Computed values

With DFT (PBE), we obtain for triclinic Fe4Pt4NiPd3 (space group No. 1) a mean bond length at the Pd site for 12-fold coordination of 2.731 Å.